Simulation summary

DFT (LDA) run on Ruddlesden-Popper form of Sr₅Ti₄O₁₃, stress-free (remark: not checked against measurements) finished: energy relative to 4 perovskite SrTiO3 + 1 rock-salt SrO = -237.6 meV per formula unit